Simulation summary

- rhombohedral CuAgPt2Sc4 [R-3m, #166], neutral Sc_Pt defect, 32-atom cell, from the pure elements: r2SCAN+SOC (remark: doubtful: it includes the strain energy of another functional's geometry) ΔEf 3.62 eV
- monoclinic Hf5S7Se3 [Cm, #8], 2D sheet, 1 layer: HSE06+D3(BJ) computed min. direct gap 1.801 eV, mh* (harmonic average over directions) 0.248 m0
- tetragonal Sn4AuIr (101) surface [P4/mmm, #123], 3.8 Å film: r2SCAN (remark: doubtful) DOS within ~0.2 eV of EF 0.758 states/eV per atom
- orthorhombic RhIrSr6 [Amm2, #38], neutral V_Sr defect (site 1 of 4), 24-atom cell, from the pure elements: r2SCAN+D3(BJ) ΔEf 1.98 eV